Calculated properties

According to PBEsol (partly with r²SCAN force constants) + T-matrix and Boltzmann transport, P_Si in 3C-silicon carbide [#216] (charge +1, no free-carrier scattering) (remark: the same calculation in r2SCAN missed its lab check on dopants that give free carriers; the defect's scattering is probably a little low) has a threshold defect concentration (10% decrease in lattice thermal conductivity κ_lat, 300 K) of 2.2e+20 per cm³.